Relaxed structures from a DFT study of Hf on Mg's site in MgZnSe2 (P-4m2)

They can include metastable forms and reference structures, such as a clean host or a free molecule. Learned potentials proposed many of the starting structures, and made any amorphous part.

A periodic cell (HfMg11Se24Zn12, charge +2), relaxed in r2SCAN+rVV10 with forces of up to 0.29 eV/Å left:
48
Lattice="-4.0806 -8.1612 -5.8158 4.0806 -8.1612 5.8158 -8.1612 4.0806 5.8158" pbc="T T T"
Hf -4.07 -8.164 -5.796
Zn -6.234 -6.136 -2.817
Se -2.05 -12.222 -1.504
Se -6.096 -8.176 -1.517
Se -2.031 -8.167 -1.496
Se -6.122 -4.084 -1.529
Se -2.056 -4.11 -1.518
Mg -4.103 -12.202 0.012
Mg -8.137 -8.168 0.007
Mg -4.072 -8.16 0.039
Mg -4.097 -4.108 0.016
Mg -8.094 -4.081 0.061
Se -0.001 -14.295 1.544
Se -8.12 -6.134 1.532
Se -4.066 -6.124 1.542
Se 0.022 -6.125 1.549
Se -8.136 -2.021 1.517
Se -4.089 -2.046 1.507
Se 0.021 -2.047 1.539
Se -4.062 -10.199 1.563
Se 0.009 -10.204 1.558
Zn -2.029 -10.19 2.938
Zn -6.105 -10.072 2.865
Zn -6.084 -6.099 2.928
Zn -2.035 -6.121 2.904
Zn -6.109 -2.056 2.914
Zn -10.059 -6.104 2.979
Zn -10.078 -2.071 2.966
Zn -2.148 -2.044 2.958
Se -6.116 -12.238 4.301
Se 2.075 -8.16 4.285
Se -6.098 -8.135 4.318
Se -1.996 -8.149 4.287
Se -6.113 -4.071 4.296
Se -2.021 -4.078 4.271
Se -6.097 -0.018 4.303
Mg -8.149 -8.108 5.792
Mg -4.033 -8.147 5.804
Mg -8.129 -4.086 5.834
Mg -4.064 -4.069 5.788
Mg -8.153 -0.069 5.775
Mg -0.027 -8.149 5.862
Se -4.061 -6.102 7.332
Se -0.009 -6.09 7.347
Se -4.052 -2.048 7.346
Zn -6.09 -6.25 8.651
Zn -2.048 -6.23 8.681
Zn -6.087 -1.918 8.656

A periodic cell (HfMg11Se24Zn12), relaxed in r2SCAN+rVV10 with forces of up to 0.26 eV/Å left:
48
Lattice="-4.0806 -8.1612 -5.8158 4.0806 -8.1612 5.8158 -8.1612 4.0806 5.8158" pbc="T T T"
Zn -6.349 -6.055 -2.801
Se -2.098 -4.187 -1.604
Se -2.027 -12.224 -1.506
Se -6.127 -8.127 -1.495
Se -1.995 -8.172 -1.445
Se -6.215 -4.046 -1.446
Mg -0.119 -4.134 -0.104
Mg -4.062 -12.19 0.026
Mg 0.01 -12.13 0.016
Mg -8.159 -8.115 0.037
Mg -4.059 -8.103 0.01
Mg -4.051 -4.058 -0.046
Mg -8.295 -4.005 0.089
Hf -11.917 -4.026 0.271
Se -0.288 -14.152 1.546
Se -4.058 -10.149 1.544
Se -4.035 -6.076 1.546
Se -4.038 -2.02 1.522
Se 0.013 -10.151 1.602
Se -8.083 -6.106 1.566
Se 0.061 -6.077 1.56
Se -0.015 -2.119 1.593
Se -7.982 -1.948 1.556
Zn -10.082 -3.164 2.06
Zn -6.11 -10.088 2.86
Zn -6.048 -6.097 2.937
Zn -1.992 -6.1 2.906
Zn 2.036 -10.275 3.04
Zn -2.033 -10.195 2.958
Zn -10.087 -6.085 2.978
Zn -6.025 -2.004 2.957
Zn -2.12 -2.018 2.988
Se -6.121 -12.257 4.13
Se -6.09 -8.145 4.334
Se -1.962 -8.124 4.299
Se -6.086 -4.057 4.317
Se -2.016 -4.061 4.316
Se -6.12 0.038 4.349
Se 2.221 -8.142 4.371
Mg -4.012 -8.145 5.82
Mg 0.088 -8.14 5.818
Mg -4.058 -4.061 5.836
Mg -8.115 -4.05 5.866
Se -4.172 -6.105 7.324
Se -0.1 -6.098 7.325
Se -4.067 -2.008 7.341
Zn -2.15 -6.237 8.625
Zn -6.07 -2.017 8.762

A periodic cell (HfMg11Se24Zn12, atomic moments summing to 1.3 μB), relaxed in r2SCAN+rVV10:
48
Lattice="-4.0806 -8.1612 -5.8158 4.0806 -8.1612 5.8158 -8.1612 4.0806 5.8158" pbc="T T T"
Hf -4.081 -8.165 -5.803
Zn -6.146 -6.107 -2.863
Zn -2.002 -6.1 -2.851
Zn -1.998 -10.208 -2.845
Se -2.021 -12.274 -1.517
Se -6.129 -8.157 -1.505
Se -2.02 -8.153 -1.502
Se -6.152 -4.061 -1.497
Se -2.044 -4.049 -1.503
Mg -4.068 -12.249 -0.003
Mg -4.074 -8.151 -0.002
Mg -8.218 -4.073 -0.002
Mg -4.098 -4.074 0.01
Mg 0 -4.038 0.004
Se -4.059 -10.198 1.504
Se -0.018 -10.229 1.5
Se -8.171 -6.112 1.526
Se -4.082 -6.117 1.53
Se -0.012 -6.097 1.503
Se -8.174 -2.036 1.525
Se -4.076 -2.03 1.532
Se 0.006 -14.269 1.616
Se 0.012 -2.051 1.619
Zn -6.115 -10.173 2.849
Zn -2.036 -10.207 2.904
Zn -6.126 -6.119 2.904
Zn -2.037 -6.12 2.901
Zn -6.127 -2.038 2.897
Zn -2.068 -2.048 2.953
Se -6.127 -12.244 4.197
Se 2.041 -8.171 4.197
Se -6.125 -8.169 4.274
Se -2.017 -8.165 4.276
Se -6.125 -4.077 4.28
Se -2.04 -4.1 4.305
Se -6.138 0.009 4.274
Mg -8.148 -8.206 5.819
Mg -4.07 -8.183 5.779
Mg 0.039 -8.173 5.79
Mg -8.145 -4.081 5.831
Mg -4.088 -4.089 5.807
Mg -4.103 0.018 5.805
Se -4.086 -6.148 7.3
Se 0.027 -6.141 7.32
Se -4.084 -2.032 7.305
Zn -6.129 -6.158 8.66
Zn -2.036 -6.153 8.655
Zn -6.124 -2.02 8.67

A periodic cell (HfMg11Se24Zn12, charge -2), relaxed in r2SCAN+rVV10 with forces of up to 0.27 eV/Å left:
48
Lattice="-4.0806 -8.1612 -5.8158 4.0806 -8.1612 5.8158 -8.1612 4.0806 5.8158" pbc="T T T"
Zn -6.252 -7.174 -3.82
Se -2.158 -12.05 -1.577
Se -6.178 -4.122 -1.601
Se -6.162 -8.169 -1.521
Se -2.003 -8.115 -1.445
Se -2.039 -4.084 -1.425
Mg -0.083 -12.423 -0.104
Mg -4.218 -4.03 -0.058
Mg -4.137 -12.154 -0.013
Mg -8.177 -8.111 0.017
Mg -4.117 -8.097 -0.014
Mg -8.122 -4.029 -0.047
Mg 0.009 -8.106 0.136
Mg -0.008 -4.109 0.106
Se -0.083 -10.309 1.414
Se -4.049 -10.125 1.53
Se -4.1 -6.059 1.518
Se -8.152 -6.05 1.524
Se -8.077 -2.01 1.532
Se -4.106 -2.01 1.52
Se 0.032 -1.909 1.459
Se 0.074 -6.089 1.611
Se 0.231 -14.122 1.753
Zn 1.912 -10.446 2.765
Zn -1.986 -6.122 2.839
Zn -6.078 -10.171 2.89
Zn -6.108 -6.074 2.923
Zn -10.187 -5.981 2.906
Zn -6.076 -2.019 2.942
Zn -2.049 -2.018 2.887
Zn -2.012 -10.228 2.978
Zn -9.988 -2.013 3.043
Se 1.836 -8.393 4.058
Se -6.099 -8.118 4.283
Se -1.989 -8.136 4.29
Se -2.087 -4.068 4.252
Se -6.145 -4.048 4.337
Se -6.161 0.028 4.335
Se -6.233 -12.194 4.392
Mg -4.035 -8.15 5.779
Hf 3.651 -7.799 5.819
Mg -4.082 -4.057 5.834
Mg 0.094 -8.047 5.879
Se -4.161 -6.135 7.321
Se -4.027 -2.002 7.322
Se -0.263 -5.972 7.364
Zn -2.196 -6.07 8.798
Zn -5.021 -1.983 9.611

A periodic cell (HfMg11Se24Zn12, charge -4), relaxed in r2SCAN+rVV10 with forces of up to 0.30 eV/Å left:
48
Lattice="-4.0806 -8.1612 -5.8158 4.0806 -8.1612 5.8158 -8.1612 4.0806 5.8158" pbc="T T T"
Zn -6.382 -6.037 -2.816
Se -2.083 -12.238 -1.576
Se -2.093 -4.195 -1.61
Se -2.056 -8.199 -1.485
Se -6.178 -8.136 -1.522
Se -6.323 -3.987 -1.453
Mg -4.112 -4.042 -0.152
Mg -4.067 -12.171 0.026
Mg -0.049 -12.199 -0.04
Mg -4.11 -8.222 0.02
Mg -0.019 -8.037 0.034
Mg -0.163 -4.058 -0.013
Mg -8.559 -3.814 -0.022
Mg -8.19 -8.144 0.067
Se -4.092 -6.061 1.419
Se -8.194 -6.001 1.429
Se -0.01 -10.135 1.529
Se 0.027 -6.037 1.539
Se -4.026 -2.05 1.49
Se -0.003 -1.923 1.475
Se -4.168 -10.189 1.581
Se -7.93 -1.939 1.622
Se -0.28 -14.029 1.716
Zn -10.195 -3.136 2.007
Zn -6.152 -5.845 2.706
Zn -2.101 -10.189 2.805
Zn -2.005 -6.083 2.788
Zn -10.201 -6.123 2.904
Zn -2.004 -2.019 2.881
Zn 2.015 -10.315 2.963
Zn -5.979 -2.001 2.971
Se -6.097 -12.681 3.968
Se -2.056 -8.126 4.232
Se 2.135 -8.296 4.34
Se -6.124 -7.621 4.317
Se -2.04 -4.071 4.267
Se -6.107 -4.002 4.307
Se -6.149 -0.044 4.373
Zn -6.39 -9.998 4.539
Mg -4.141 -8.272 5.732
Mg 0.036 -8.214 5.696
Hf -7.756 -11.825 5.757
Mg -4.069 -4.063 5.845
Se -4.195 -6.204 7.228
Se -0.092 -6.199 7.221
Se -3.985 -2.028 7.225
Zn -2.181 -6.497 8.498
Zn -4.715 -2.058 9.52

A periodic cell (HfMg11Se24Zn12, charge -4, atomic moments summing to 1.1 μB), relaxed in r2SCAN+rVV10 with forces of up to 0.15 eV/Å left:
48
Lattice="-4.0806 -8.1612 -5.8158 4.0806 -8.1612 5.8158 -8.1612 4.0806 5.8158" pbc="T T T"
Zn -2.068 -10.152 -2.942
Zn -6.415 -6.007 -2.686
Se -2.081 -4.194 -1.604
Se -2.117 -12.149 -1.523
Se -6.159 -8.155 -1.494
Se -2.035 -8.147 -1.524
Se -6.301 -3.921 -1.385
Mg -4.084 -4.026 -0.116
Mg -4.073 -8.203 -0.006
Mg -0.018 -8.067 0.024
Mg -0.137 -4.05 -0.015
Mg -4.098 -12.174 0.063
Mg -8.158 -8.122 0.069
Mg -8.481 -3.908 0.104
Se -0.018 -10.219 1.433
Se -4.054 -6.066 1.437
Se 0.03 -1.892 1.405
Se 0.067 -6.053 1.52
Se -8.127 -6.05 1.533
Se -3.969 -2.06 1.543
Se -4.14 -10.161 1.563
Se -7.936 -1.871 1.566
Se -0.354 -14.038 1.775
Zn -10.233 -3.02 1.976
Zn -2.072 -10.221 2.799
Zn -1.961 -6.109 2.791
Zn -6.051 -5.953 2.837
Zn 1.951 -10.364 2.895
Zn -5.971 -1.978 2.936
Zn -1.897 -2.047 2.933
Zn -6.846 -10.125 3.815
Se -6.004 -12.487 4.01
Se -1.967 -8.147 4.199
Se 2.064 -8.357 4.331
Se -6.018 -7.88 4.304
Se -2.035 -4.14 4.291
Se -6.093 -4.001 4.312
Se -6.126 -0.009 4.374
Mg -8.141 -8.303 5.724
Hf -7.881 -11.765 5.785
Mg 0.031 -8.223 5.782
Mg -3.976 -8.137 5.751
Mg -4.049 -4.041 5.841
Se -0.071 -6.183 7.258
Se -4.17 -6.128 7.283
Se -4.034 -2.011 7.294
Zn -2.127 -6.355 8.575
Zn -5.205 -2.079 9.507

A periodic cell (HfMg11Se24Zn12, charge -3, atomic moments summing to 0.6 μB), relaxed in r2SCAN+rVV10 with forces of up to 0.26 eV/Å left:
48
Lattice="-4.0806 -8.1612 -5.8158 4.0806 -8.1612 5.8158 -8.1612 4.0806 5.8158" pbc="T T T"
Zn -6.216 -7.176 -3.85
Zn -2.088 -10.03 -2.941
Se -2.192 -12.001 -1.603
Se -6.163 -4.099 -1.584
Se -6.151 -8.162 -1.506
Se -1.985 -8.109 -1.439
Se -2.02 -4.083 -1.404
Mg -0.133 -12.505 -0.131
Mg -8.129 -4.037 -0.057
Mg -4.132 -12.163 -0.003
Mg -8.169 -8.112 0.012
Mg -4.105 -8.103 -0.02
Mg -4.199 -4.014 -0.043
Mg 0.013 -8.132 0.145
Mg 0.005 -4.08 0.133
Se -0.09 -10.352 1.386
Se -4.047 -10.119 1.536
Se -4.102 -6.062 1.519
Se -8.163 -6.05 1.527
Se -8.066 -2.017 1.532
Se -4.092 -1.998 1.531
Se -0.015 -1.892 1.455
Se 0.052 -6.097 1.599
Se 0.252 -14.116 1.785
Zn 1.898 -10.462 2.767
Zn -6.096 -10.193 2.894
Zn -6.116 -6.086 2.924
Zn -1.993 -6.13 2.855
Zn -6.064 -2.02 2.94
Zn -2.019 -2.02 2.9
Zn -1.998 -10.217 2.968
Zn -9.978 -2.007 3.049
Se 1.839 -8.409 4.003
Se -6.104 -8.121 4.286
Se -1.958 -8.139 4.31
Se -6.143 -4.055 4.341
Se -2.096 -4.084 4.269
Se -6.162 0.029 4.337
Se -6.223 -12.172 4.392
Mg -4.028 -8.164 5.766
Hf 3.643 -7.748 5.795
Mg 0.188 -8.013 5.882
Mg -4.084 -4.075 5.852
Se -4.17 -6.165 7.317
Se -4.038 -2.004 7.303
Se -0.287 -5.964 7.385
Zn -2.21 -6.041 8.81
Zn -5.073 -1.982 9.605

A periodic cell (HfMg11Se24Zn12, charge +1, atomic moments summing to 0.7 μB), relaxed in r2SCAN+rVV10 with forces of up to 0.26 eV/Å left:
48
Lattice="-4.0806 -8.1612 -5.8158 4.0806 -8.1612 5.8158 -8.1612 4.0806 5.8158" pbc="T T T"
Zn -6.172 -6.119 -2.854
Se -2.035 -12.244 -1.513
Se -6.113 -8.163 -1.514
Se -2.024 -8.163 -1.511
Se -6.135 -4.076 -1.518
Se -2.054 -4.082 -1.509
Mg -4.083 -12.227 0.003
Mg -8.159 -8.155 -0.003
Mg -4.07 -8.155 0.01
Hf -12.232 -4.085 0.004
Mg -8.147 -4.078 0.031
Mg -4.1 -4.092 0.014
Se -4.061 -10.196 1.525
Se -0.003 -10.216 1.525
Se -8.145 -6.124 1.528
Se -4.074 -6.124 1.535
Se 0.01 -6.114 1.527
Se -8.151 -2.028 1.522
Se -4.08 -2.04 1.521
Se 0.012 -14.272 1.583
Se 0.001 -2.063 1.582
Zn -2.035 -10.205 2.912
Zn -6.101 -10.115 2.861
Zn -6.103 -6.106 2.917
Zn -2.034 -6.121 2.9
Zn -6.115 -2.047 2.908
Zn -10.124 -6.121 2.953
Zn -10.125 -2.04 2.957
Zn -2.104 -2.048 2.959
Se -6.102 -12.227 4.23
Se 2.043 -8.177 4.226
Se -2.002 -8.162 4.272
Se -6.103 -8.145 4.3
Se -6.115 -4.073 4.291
Se -2.029 -4.09 4.291
Se -6.115 -0.001 4.286
Mg -4.042 -8.163 5.795
Mg -0.002 -8.162 5.83
Mg -8.145 -8.149 5.798
Mg -8.14 -4.084 5.826
Mg -4.073 -4.077 5.803
Mg -8.157 -0.024 5.79
Se -4.07 -6.126 7.32
Se 0.013 -6.115 7.332
Se -4.065 -2.035 7.33
Zn -6.113 -6.201 8.66
Zn -2.036 -6.18 8.674
Zn -6.105 -1.976 8.673

A periodic cell (HfMg11Se24Zn12, charge -1, atomic moments summing to 0.6 μB), relaxed in r2SCAN+rVV10:
48
Lattice="-4.0806 -8.1612 -5.8158 4.0806 -8.1612 5.8158 -8.1612 4.0806 5.8158" pbc="T T T"
Se -4.043 -6.102 -4.066
Zn -2.141 -10.081 -2.953
Zn -6.199 -6.101 -2.841
Zn -1.961 -6.148 -2.749
Se -2.169 -12.071 -1.629
Se -6.182 -8.153 -1.511
Se -2.03 -8.169 -1.451
Se -6.177 -4.041 -1.512
Se -2.038 -4.122 -1.432
Hf -0.198 -16.005 -0.166
Mg -0.132 -12.489 -0.136
Mg -4.118 -8.13 -0.01
Mg -8.221 -4.052 0.008
Mg -4.13 -4.056 0.013
Mg -0.017 -8.15 0.134
Mg -0.021 -4.115 0.138
Se -0.004 -10.37 1.42
Se -0.086 -1.877 1.436
Se -4.039 -10.189 1.474
Se -8.218 -6.075 1.521
Se -4.147 -6.099 1.52
Se -8.197 -2.017 1.541
Se 0.067 -6.132 1.614
Se -4.156 -2.03 1.567
Zn 1.987 -10.411 2.837
Zn -6.094 -10.151 2.801
Zn -1.989 -10.203 2.84
Zn -2.009 -6.119 2.79
Zn -6.171 -6.092 2.921
Zn -2.069 -2.034 2.903
Zn -6.172 -2.034 2.966
Se -6.146 -12.194 4.228
Se 1.839 -8.435 4.236
Se -2.096 -8.168 4.237
Se -6.148 -8.143 4.257
Se -6.188 -4.074 4.325
Se -2.108 -4.096 4.253
Se -6.187 0.028 4.323
Mg -0.04 -4.052 5.742
Mg -4.118 -8.165 5.772
Mg -0.107 -8.179 5.819
Mg -4.117 -4.084 5.813
Mg -4.139 0.026 5.839
Se -4.092 -6.149 7.328
Se -0.014 -6.1 7.312
Se -4.058 -2.03 7.273
Zn -2.053 -6.14 8.716
Zn -5.025 -1.998 9.596

A periodic cell (HfMg11Se24Zn12, charge -1, atomic moments summing to 1.5 μB), relaxed in r2SCAN+rVV10 with forces of up to 0.16 eV/Å left:
48
Lattice="-4.0806 -8.1612 -5.8158 4.0806 -8.1612 5.8158 -8.1612 4.0806 5.8158" pbc="T T T"
Zn -2.08 -6.214 -2.955
Zn -6.103 -6.155 -2.946
Zn -1.942 -10.199 -2.749
Se -2.161 -4.177 -1.598
Se -2.005 -12.291 -1.475
Se -6.123 -8.131 -1.47
Se -6.161 -4.109 -1.512
Se -2.005 -8.145 -1.429
Hf -0.417 -0.361 -0.127
Mg -4.075 -12.269 0.037
Mg -4.078 -8.176 0.046
Mg -8.18 -8.127 -0.001
Mg -8.231 -4.103 -0.017
Mg -4.118 -4.123 0.031
Mg 0.015 -8.109 0.107
Se -0.059 -5.889 1.364
Se -0.02 -14.515 1.459
Se -0.029 -10.282 1.473
Se -8.17 -2.078 1.521
Se -4.061 -10.223 1.57
Se -4.054 -6.153 1.592
Se -8.153 -6.115 1.565
Se -4.112 -2.12 1.597
Se 0.053 -2.058 1.82
Zn -6.114 -10.225 2.946
Zn -6.109 -6.143 2.95
Zn -1.951 -6.141 2.936
Zn -6.146 -2.095 2.947
Zn -1.999 -10.198 2.956
Zn -2.079 -2.022 2.988
Se 1.91 -8.076 3.864
Se -6.263 -12.272 4.327
Se -6.074 -8.194 4.33
Se -6.138 -0.029 4.303
Se -1.849 -8.176 4.358
Se -6.139 -4.121 4.36
Se -2.043 -4.113 4.353
Mg -8.272 0.432 5.644
Mg -3.962 -8.213 5.781
Mg -8.121 -8.309 5.852
Mg 0.372 -8.243 5.925
Mg -4.081 -4.116 5.857
Se -4.062 -6.195 7.316
Se -4.029 -2.01 7.3
Se -0.005 -6.145 7.361
Zn -6.171 -1.845 8.501
Zn -6.118 -6.241 8.677
Zn -2.05 -6.148 8.755

A periodic cell (HfMg11Se24Zn12, charge -1, atomic moments summing to 0.6 μB), relaxed in r2SCAN+rVV10 with forces of up to 0.11 eV/Å left:
48
Lattice="-4.0806 -8.1612 -5.8158 4.0806 -8.1612 5.8158 -8.1612 4.0806 5.8158" pbc="T T T"
Zn -6.153 -7.231 -3.84
Zn -1.94 -10.181 -2.765
Se -6.208 -4.133 -1.561
Se -6.115 -8.119 -1.486
Se -2.014 -12.268 -1.449
Se -1.979 -8.14 -1.424
Se -2.054 -4.038 -1.433
Mg -8.154 -8.07 -0.01
Mg -4.083 -8.101 0.019
Mg -8.179 -4.018 -0.019
Mg -4.229 -4.024 -0.04
Mg 0.006 -3.974 0.04
Mg -4.092 -12.185 0.06
Mg 0.057 -8.162 0.084
Se -0.077 -10.255 1.511
Se -4.049 -6.052 1.536
Se -0.008 -6.053 1.511
Se -4.072 -2.014 1.534
Se 0.299 -14.293 1.569
Se -4.073 -10.127 1.562
Se -8.147 -6.057 1.561
Se -8.088 -2.006 1.559
Se 0.101 -2.003 1.652
Zn -6.117 -10.137 2.912
Zn -6.078 -6.065 2.909
Zn -6.069 -2.001 2.921
Zn -2.046 -1.97 2.945
Zn -2.059 -10.237 3.046
Zn -2.025 -6.104 2.95
Zn -10.038 -2.012 3.035
Se 1.899 -8.2 3.992
Se -6.083 -8.104 4.294
Se -1.946 -8.127 4.33
Se -6.099 -4.039 4.327
Se -2.015 -4.048 4.296
Se -6.139 0.053 4.316
Se -6.299 -12.146 4.38
Mg -4.011 -8.162 5.8
Hf 3.651 -8.135 5.843
Mg -4.043 -4.045 5.82
Mg -8.101 -8.238 5.853
Mg 0.144 -8.034 5.921
Se -4.121 -6.117 7.306
Se -4.063 -1.973 7.319
Se -0.176 -5.989 7.425
Zn -6.169 -6.289 8.604
Zn -6.108 -1.927 8.66
Zn -2.161 -6.039 8.788

A periodic cell (HfMg23Se48Zn24, charge +2), relaxed in r2SCAN+rVV10:
96
Lattice="0 8.1612 11.6317 8.1612 -12.2419 0 8.1612 12.2419 0" pbc="T T T"
Mg 8.157 -4.078 0.002
Mg 4.134 0.004 0.041
Mg 8.161 0.006 0.003
Mg 12.189 0.007 0.035
Hf 16.319 0.001 0.004
Mg 4.1 4.098 0
Mg 8.16 4.084 0.007
Se 8.158 -10.229 1.528
Se 8.161 -6.127 1.524
Se 4.112 -2.048 1.519
Se 8.161 -2.037 1.519
Se 12.211 -2.046 1.514
Se 8.161 2.044 1.526
Se 4.11 2.054 1.523
Se 12.213 2.054 1.522
Se 4.084 6.125 1.528
Se 8.16 6.131 1.53
Se 12.239 6.122 1.53
Se 8.16 10.23 1.524
Zn 6.117 -6.117 2.893
Zn 10.206 -6.117 2.891
Zn 6.152 -2.037 2.925
Zn 10.173 -2.037 2.922
Zn 6.15 2.048 2.932
Zn 10.172 2.047 2.931
Zn 6.118 6.118 2.904
Zn 10.202 6.117 2.904
Zn 2.168 2.031 2.977
Zn 14.147 2.033 2.987
Zn 5.99 10.202 2.971
Zn 10.333 10.205 2.977
Se 6.119 -4.087 4.283
Se 10.205 -4.087 4.281
Se 2.041 -0.002 4.316
Se 6.116 0 4.292
Se 10.206 -0.001 4.29
Se 14.277 -0.008 4.314
Se 2.04 4.081 4.28
Se 6.119 4.092 4.293
Se 10.197 4.091 4.292
Se 14.278 4.084 4.286
Se 6.122 8.165 4.293
Se 10.196 8.165 4.291
Mg 8.162 -4.076 5.785
Mg 4.098 0.007 5.834
Mg 8.161 0.021 5.795
Mg 12.22 0.003 5.835
Mg 4.083 4.081 5.813
Mg 8.157 4.085 5.816
Mg 12.23 4.079 5.813
Mg 4.07 8.163 5.812
Mg 8.158 8.17 5.828
Mg 12.249 8.165 5.807
Mg 8.158 12.245 5.845
Mg 8.16 16.302 5.799
Se 8.162 -6.121 7.312
Se 8.167 -2.036 7.318
Se 4.077 2.049 7.339
Se 8.16 2.04 7.331
Se 12.242 2.046 7.339
Se 4.081 6.125 7.344
Se 8.16 6.124 7.339
Se 12.237 6.127 7.339
Se 12.237 10.196 7.347
Se 8.161 14.291 7.344
Se 4.087 10.195 7.352
Se 8.162 10.204 7.35
Zn 6.129 -1.908 8.645
Zn 14.283 5.995 8.643
Zn 10.2 -1.905 8.657
Zn 6.123 2.07 8.698
Zn 10.196 2.071 8.698
Zn 2.037 6 8.652
Zn 6.131 6.115 8.729
Zn 10.188 6.116 8.729
Zn 6.131 10.205 8.741
Zn 10.194 10.207 8.738
Zn 6.116 14.257 8.708
Zn 10.204 14.259 8.71
Se 6.107 0.029 10.107
Se 10.215 0.034 10.112
Se 2.052 4.06 10.111
Se 6.126 4.082 10.103
Se 10.19 4.083 10.103
Se 14.265 4.059 10.107
Se 2.007 8.166 10.115
Se 6.119 8.158 10.106
Se 10.202 8.161 10.104
Se 14.316 8.166 10.107
Se 6.128 12.242 10.108
Se 10.193 12.243 10.108
Mg 8.158 0.05 11.588
Mg 4.1 4.068 11.63
Mg 12.217 4.069 11.626
Mg 12.222 12.259 11.63
Mg 8.156 16.274 11.587

A periodic cell (HfMg23Se48Zn24), relaxed in r2SCAN+rVV10:
96
Lattice="0 8.1612 11.6317 8.1612 -12.2419 0 8.1612 12.2419 0" pbc="T T T"
Mg 8.111 -4.083 0.012
Mg 12.194 -4.094 0.012
Mg 3.94 0.024 0.045
Mg 4.066 4.097 0.02
Hf 0.307 0.01 0.262
Se 7.867 -10.114 1.491
Se 8.129 -6.105 1.546
Se 4.093 -2.086 1.516
Se 8.137 -2.036 1.524
Se 12.191 -2.034 1.515
Se 8.152 2.029 1.518
Se 12.122 2.03 1.5
Se 4.211 2.088 1.522
Se 4.026 6.133 1.542
Se 8.123 6.103 1.528
Se 12.197 6.102 1.518
Se 8.09 10.1 1.586
Zn 2.135 0.857 2.043
Zn 6.077 -6.133 2.898
Zn 6.116 -2.056 2.916
Zn 10.157 -2.042 2.921
Zn 10.136 2.029 2.929
Zn 6.16 2.05 2.945
Zn 6.066 6.093 2.898
Zn 10.168 6.068 2.905
Zn 10.161 -6.208 2.999
Zn 14.051 2.066 2.966
Zn 10.278 10.149 2.973
Zn 5.967 10.188 2.989
Se 1.984 3.955 4.168
Se 6.083 -4.096 4.295
Se 10.168 -4.08 4.282
Se 6.106 -0.015 4.296
Se 10.175 -0.01 4.305
Se 14.245 0.007 4.302
Se 6.098 4.09 4.319
Se 10.161 4.059 4.317
Se 14.21 4.089 4.313
Se 6.087 8.14 4.305
Se 10.17 8.09 4.303
Se 10.208 12.157 4.344
Mg 0.034 4.06 5.713
Mg 3.944 4.061 5.707
Mg 8.134 -4.097 5.798
Mg 4.084 -0.023 5.845
Mg 8.13 0.002 5.818
Mg 12.208 -0.001 5.832
Mg 8.12 4.091 5.845
Mg 4.029 8.139 5.816
Mg 12.213 8.148 5.829
Mg 8.133 8.159 5.832
Mg 8.146 12.238 5.816
Mg 12.192 4.097 5.857
Se 8.083 -6.158 7.29
Se 8.122 -2.051 7.326
Se 8.132 2.033 7.349
Se 4.036 2.054 7.312
Se 4.054 6.075 7.305
Se 4.074 10.19 7.338
Se 8.123 14.295 7.314
Se 12.194 2.036 7.352
Se 8.125 6.129 7.367
Se 12.216 6.135 7.39
Se 8.132 10.197 7.355
Se 12.242 10.17 7.377
Zn 10.174 -1.956 8.641
Zn 1.981 5.997 8.582
Zn 10.161 2.04 8.744
Zn 6.062 2.053 8.689
Zn 6.066 6.117 8.732
Zn 10.159 6.124 8.75
Zn 14.27 6.118 8.746
Zn 10.18 10.188 8.73
Zn 6.095 14.265 8.698
Zn 10.162 14.252 8.69
Zn 6.12 -2.055 8.755
Zn 6.103 10.171 8.758
Se 1.996 8.12 9.942
Se 6.067 0.014 10.077
Se 10.172 -0.011 10.126
Se 6.086 4.069 10.098
Se 10.156 4.076 10.121
Se 14.222 4.065 10.098
Se 6.026 8.135 10.131
Se 10.186 8.159 10.13
Se 6.089 12.244 10.095
Se 10.16 12.236 10.097
Se 10.161 16.301 10.088
Se 14.434 8.148 10.196
Mg 8.095 0.078 11.596
Mg 4.049 4.052 11.614
Mg 8.103 8.157 11.621
Mg 12.266 8.16 11.612
Mg 8.121 12.227 11.627
Mg 12.201 12.238 11.619
Mg 8.106 16.246 11.576
